Computed values

compound, case, method, remark, result
α-cristobalite SiO₂(101) with a single-silanol density of 4.9 nm⁻², "band of the Si-O stretch of OH bonded to Si (one mode per cell) at the reacting site after the step O-HfCl3* + MeOH → O-HfCl2(OMe)* + HCl (earlier: HfCl4 binds at O-H and loses Cl as HCl), A_cell = 1.6 nm²", PBEsol, such values missed their lab check in r2SCAN+rVV10; the product may have lower forms, wave number (harmonic) 942 cm⁻¹
"hydroxylated hexagonal La2O3(0001), with 10.0 OH per nm²", "band of the Hf-O stretch of O bonded to Hf and three La (mixed with the La-O stretch of O bonded to Hf and three La; one mode per cell) at the reacting site before the step O-HfCl3* + H2O → O-HfCl2(OH)* + HCl (earlier: HfCl4 binds at O-H and loses Cl as HCl), 1.2 nm² cell", r2SCAN+rVV10, such values missed their lab check in r2SCAN+rVV10; one of several forms of this termination, wave number (harmonic) 650 cm⁻¹; harmonic vibrational frequency upon H-to-D isotopic substitution 665 cm⁻¹
β-Si₃N₄(0001) with surface densities of 6.0 nm⁻² for NH₂ and 6.0 nm⁻² for NH, "band of the symmetric N-H stretch of weakly hydrogen-bonded NH2 bonded to Hf and Si (one mode per cell) at the reacting site before the step N-Hf(NH2)(NEtMe)2* + NH3 → N-Hf(NH2)2(NEtMe)* + HNEtMe (earlier: Hf(NEtMe)4 binds at N-H and loses NEtMe as HNEtMe, then NH3 replaces the grafted group's NEtMe with NH2, releasing HNEtMe), A_cell = 1.5 nm²", r2SCAN+rVV10, such values missed their lab check in r2SCAN+rVV10, wave number (harmonic) 3453 cm⁻¹; harmonic vibrational frequency upon H-to-D isotopic substitution 2498 cm⁻¹
amorphous InGaZnO₄ slab bearing 6.9 OH per square nanometer of surface, "band of the Ga-O stretch of OH bonded to Ga (one mode per cell) at the reacting site after the step O-SiH3* + H2O → O-SiH2(OH)* + H2 (earlier: SiH3(NiPr2) binds at O-H and loses NiPr2 as HNiPr2), A_cell = 1.2 nm²", r2SCAN+rVV10, "such values missed their lab check in r2SCAN+rVV10; one small patch, and a learned potential made the glass; the product may have lower forms", wave number (harmonic) 609 cm⁻¹; harmonic vibrational frequency upon H-to-D isotopic substitution 576 cm⁻¹